First-principles data

rhombohedral LaAlO$_3$ (R$\bar{3}$c, #167), (11$\bar{2}$0)-oriented surface, 5.4 Å film | PBE+D3 | conduction band minimum below the vacuum level 2.04 eV
GeS, two-dimensional structure | GGA-PBEsol | conduction band minimum below the vacuum level 3.33 eV